Computed values

HSE06 predicts that Sr3CaTe4 (space group Cmmm) has a computed band gap of 2.4 eV.

HSE06 gives C19H16ClNO (space group P-1) a computed band gap of 2.7 eV.

HSE06 predicts that zinc tetrafluoroborate (space group C2/c, no. 15) has a computed band gap of 8.9 eV.

HSE06 predicts that niobium ditelluride (space group P6<sub>3</sub>/mmc, no. 194) has a computed band gap of 0.0 eV. Measurements on NbTe2 (phase not stated) find a band gap of 0 eV (metallic, no gap).

HSE06 gives Na2CaCoCl6 (space group R3) a computed band gap of 4.6 eV.

HSE06 predicts that BaMnFeF7 (space group P21/c) has a computed band gap of 2.9 eV.

HSE06 gives Pb2ZnFeO6 (space group R3) a computed band gap of 0.2 eV.

HSE06 gives PmOI (space group P4/nmm) (remark: 4f levels left out) a computed band gap of 4.6 eV.

HSE06 predicts that PrVO3 (space group P21/c) (remark: 4f levels left out) has a computed band gap of 2.9 eV.

HSE06 predicts that InPt<sub>6</sub>As (space group P4/mmm, no. 123) has a computed band gap of 0.0 eV.

HSE06 gives KNa2GdBr6 (space group R3) a computed band gap of 5.5 eV.

HSE06 predicts that HgNa<sub>3</sub>As (space group P2<sub>1</sub>/m, no. 11) has a computed band gap of 0.4 eV.